Computed values

crystal, space group, case, method, result
KAgSe, "P63/mmc, no. 194", -, r²SCAN, E_f -0.82 eV/atom
LaCu2AlSe4, P3121, -, r²SCAN, shear modulus G 25 GPa; Young's modulus (Y) 67 GPa
AcTaO4, "P2/c, no. 13", -, r²SCAN, calculated minimum direct band gap 4.68 eV
Pd2Se3, "Pmmn, no. 59", -, HSE, calculated bandgap 0.89 eV
MgHfZr4N6, "R-3m, no. 166", -, r²SCAN, total magnetic moment per atom 0.00 Bohr magnetons per atom
Mg4TiGe3O12, "R-3, no. 148", "ion: Cu, by: interstitial, directions: 1", "r2SCAN (on a learned potential's structures, which DFT didn't relax again where its forces were small, with any size correction from that potential's own relaxations)", interstitial Cu migration barrier along the lowest-energy path 1.15 eV
Mn2GeO6, Pmma, -, r²SCAN, theoretical density 5.57 g/cm3; energy above the convex hull of competing phases 1 meV atom⁻¹; E_coh per atom 4.99 eV/atom
TlNb2S4, "R-3m, no. 166", (0001) facet, r2SCAN+rVV10, E_surf 0.21 J/m2
Ni8P, "Cmmm, no. 65", (151) facet, LDA, E_surf 2.25 J/m2
Zn4Se3S, P-43m, -, HSE, E_f -0.89 eV/atom
ScInS3, "Pnma, no. 62", -, HSE, calculated bandgap 3.20 eV
CuGaTe2, Pna21, (120) surface, r2SCAN+rVV10, E_surf 0.47 J/m2